Compound	Symmetry	Theory	Result
Zn9Pd2Ca	P6/mmm, no. 191	DFT (r2SCAN)	interband ε2 (3 eV) 14; interband ε2 (5 eV) 4.7
Rb3As2	C2/c, no. 15	r2SCAN+rVV10	field gradient Vzz (As) 17.3 ×10²¹ V/m²; field gradient's asymmetry (As) 0.87; quadrupole coupling size (As) 130 MHz; highest NQR line (As) 72.7 MHz